Computed values

- subsurface interstitial C under the Ru(10-10) surface, 1.4 C atoms/nm², most stable site 2.15 to 4.3 Å deep: r2SCAN+rVV10 on rescaled rev-vdW-DF2 geometries (remark: the same calculation in rev-vdW-DF2 missed its lab check on pure metals) absorption energy (C referenced to gas-phase CH4 − 2 H2, negative = exothermic) 2.98 eV, energy difference ΔE with respect to C at the surface adsorption site 1.39 eV